harmonic transition-state theory on r²SCAN+rVV10//rev-vdW-DF2 run on the reaction Ru(C2H5)Cp(CO)2* + O* → Ru(C2H4)Cp(CO)2* + OH* on Ru(0001) precovered with 5.0 O per nm², 1.59 nm² cell (remark: the same calculation in rev-vdW-DF2 missed its lab check on clean surfaces' barriers; may be too fast, as any rise to the separated fragments isn't counted) finished: lg(kf/s⁻¹) at 200 °C, site-normalised, unit coverages = -3.1, lg(kf/s⁻¹) at 300 °C, site-normalised, unit coverages = -0.4, lg(kf/s⁻¹) at 400 °C, site-normalised, unit coverages = 1.4